K3PdP2I in P21/m, no. 11, gap: HSE06, wavelength: 589, thickness: 500 by an independent-particle absorption spectrum (r2SCAN+rVV10, shifted to HSE06's gap) → theoretical blueshift of the optical absorption onset from the electronic band gap 0.46 eV, refractive index n (λ = 589 nm) 2.94, birefringence at 589 nm 1.033
Ca6Ni23 in Fm-3m, no. 225 by r2SCAN → largest atomic magnetic moment 0.77 Bohr magnetons, magnetization 0.31 T, absolute value of the spin polarization at E_F 72 %, energy by which FM order is favored over the best competing order 12 meV per magnetic atom